First-principles data

| formula | space group | case | functional | remark | result |
|---|---|---|---|---|---|
| tetragonal Au4 Sc1 Zn3 | No. 123 | neutral Sc antisite on the Au site, cell size N_atoms = 32 | r²SCAN | - | DOS within ~0.4 eV of E_F 0.367 states/eV per atom |
| tetragonal C1 Co1 Y1 | No. 131 | N-for-C substitution, 1/8 substitution | GGA-PBEsol | - | DOS within ~0.4 eV of E_F 0.705 states/eV per atom; maximum spin magnetic moment on a single atom 0.000 μ_B |
| W2S3Te | P3m1 | neutral Te vacancy (site 2 of 2), 36-atom cell, from the pure elements | r2SCAN+D3(BJ) | - | defect formation energy 1.49 eV |
| rhombohedral N1 Sc2 | No. 166 | (11-20) surface, 6.4 Å thick | GGA-PBEsol | - | surface energy σ 1.79 J m⁻² |
| cubic Cr5 Mg1 Se8 | No. 216 | - | OFR2 | - | net magnetization 1.14 μ_B/atom |
| hexagonal Ir3 Rh3 Ti2 | No. 187 | Ta-for-Ti substitution (site 2 of 2), 1/6 substitution | HSE06 | - | DOS within ~0.4 eV of E_F 0.555 states/eV per atom |
| tetragonal Cl5 Cs2 Nb1 Se1 | No. 107 | Br-for-Se substitution, 1/4 substitution | DD-RSH-CAM | - | calculated E_gap (HOMO-LUMO) 3.504 eV; total spin magnetic moment of the cell 1 μ_B; maximum spin magnetic moment on a single atom 0.813 μ_B |
| orthorhombic Fe1 V11 | No. 71 | (001) surface, 6.2 Å thick | r2SCAN+rVV10 | - | surface energy σ 3.16 J m⁻² |
| orthorhombic Ca1 Pd2 Sb1 | No. 62 | (110) surface, 7.8 Å thick | GGA-PBEsol | - | surface energy σ 1.01 J m⁻² |
| CdGa4Bi4S | R3m | - | BEEF-vdW | doubtful: it includes the strain energy of another functional's geometry | formation energy per atom -0.09 eV per atom |
| sulphotsumoite (Bi3Te2S) | - | W-for-Bi substitution (next to 3 S), 4.17% W-doped | r2SCAN+rVV10 | - | total spin magnetic moment of the cell 3.001 μ_B; maximum spin magnetic moment on a single atom 1.291 μ_B |
| rhombohedral Ca3 La5 Se8 | No. 166 | neutral La vacancy (site 3 of 3), 32-atom cell, μ_i = μ_i(pure element) | r²SCAN | - | defect formation energy 1.67 eV |
| trigonal Ba5 Nb4 O15 | No. 164 | Sn-for-Nb substitution (6-fold site), 1/4 substitution | N12 | - | substitution energy 5.82 eV |
| tetragonal Hf4 Rh5 Sc1 | No. 123 | (101) surface, 12.6 Å thick | r²SCAN | - | surface energy σ 2.23 J m⁻² |
| monoclinic Ca6 F1 O5 | No. 12 | - | r2SCAN+SOC | - | DOS within ~0.4 eV of E_F 0.192 states/eV per atom |
| MnS2 | P-3m1 | - | rVV10+SOC | - | net magnetization 0.97 μ_B/atom |